Sr2TeSeV4O16 (space group #12); r2SCAN meta-GGA (remark: doubtful: two programs disagree under PBEsol); extinction coefficient κ (λ = 589 nm) 0.082; extinction coefficient κ (λ = 193 nm) 1.228
InAlGa3Sb5 (space group #8); r2SCANh (remark: doubtful); extinction coefficient κ (λ = 589 nm) 0.639
Ta3Ru (space group #123); DFT (PBEsol) (remark: doubtful: two programs disagree under PBEsol); extinction coefficient κ (λ = 589 nm) 3.287; extinction coefficient κ (λ = 193 nm) 2.868
MgPtO3 (space group #161), Zn_Mg, 1 in 8; r2SCAN meta-GGA (remark: doubtful); extinction coefficient κ (λ = 589 nm) 0.415
Sc2NiPtCu2Sn2 (space group #115); DFT (PBEsol) (remark: doubtful: two programs disagree under PBEsol); extinction coefficient κ (λ = 589 nm) 3.140
Sn4SO7 (space group #146); DFT (PBEsol) (remark: doubtful); extinction coefficient κ (λ = 589 nm) 0.314
Ga3InAs3Sb (space group #8); r2SCAN meta-GGA (remark: doubtful); extinction coefficient κ (λ = 589 nm) 0.949
Ta6OsRu (space group #123); DFT (PBEsol) (remark: doubtful: two programs disagree under PBEsol); extinction coefficient κ (λ = 589 nm) 3.234; extinction coefficient κ (λ = 193 nm) 2.946
Co5Ni (space group #6); r2SCAN meta-GGA (remark: doubtful: two programs disagree under PBEsol); extinction coefficient κ (λ = 589 nm) 4.913; extinction coefficient κ (λ = 193 nm) 1.411
RhPS (space group #198); DFT (PBEsol) (remark: doubtful: two programs disagree under PBEsol); extinction coefficient κ (λ = 589 nm) 1.724
Rh4Ag5 (space group #139); r2SCAN meta-GGA (remark: doubtful: two programs disagree under PBEsol); extinction coefficient κ (λ = 589 nm) 4.525; real refractive index (193 nm) 0.870
Li4Rh2AlGa (space group P-4m2); DFT (PBEsol) (remark: doubtful); extinction coefficient κ (λ = 589 nm) 3.717
W2Si (space group #162); r2SCAN meta-GGA (remark: doubtful: two programs disagree under PBEsol); extinction coefficient κ (λ = 589 nm) 2.335
Sr2Pd3Au3Ga2 (space group #12); r2SCAN meta-GGA (remark: doubtful); extinction coefficient κ (λ = 589 nm) 3.537
Cs2NiBrCl5 (space group #107); r2SCAN meta-GGA (remark: doubtful: two programs disagree under PBEsol); extinction coefficient κ (λ = 589 nm) 0.540
kesterite CZGeS (space group #82), Ga_Cu (site 1 of 2), 1 in 8; r2SCAN meta-GGA (remark: doubtful: two programs disagree under PBEsol); extinction coefficient κ (λ = 589 nm) 0.658
Cd2Hg2Mg5ZnSe10 (space group Pm); DFT (PBEsol) (remark: doubtful); extinction coefficient κ (λ = 589 nm) 0.280
V2SeS (space group Pmc21); DFT (PBEsol) (remark: doubtful: two programs disagree under PBEsol); extinction coefficient κ (λ = 589 nm) 3.204
coloradoite (mercury(II) telluride), Sb_Hg, 25% Sb; mBJ (remark: doubtful); extinction coefficient κ (λ = 589 nm) 1.942; real refractive index (193 nm) 1.499
SrTeV2O8 (space group #12); DFT (PBEsol) (remark: doubtful: two programs disagree under PBEsol); extinction coefficient κ (λ = 589 nm) 0.519; extinction coefficient κ (λ = 193 nm) 1.485
Pd3Al (space group #127); r2SCAN meta-GGA (remark: doubtful); extinction coefficient κ (λ = 589 nm) 4.002
Ti4Mn4VFe3Al4 (space group #215); r2SCAN meta-GGA (remark: doubtful: two programs disagree under PBEsol); extinction coefficient κ (λ = 589 nm) 2.859; extinction coefficient κ (λ = 193 nm) 1.960
Ag2AuIn (space group #225); v2-sregTM; extinction coefficient κ (λ = 589 nm) 3.760; extinction coefficient κ (λ = 193 nm) 1.287
Fe2Ge8As3P5 (space group #1); r2SCAN+rVV10 (remark: doubtful); extinction coefficient κ (λ = 589 nm) 1.065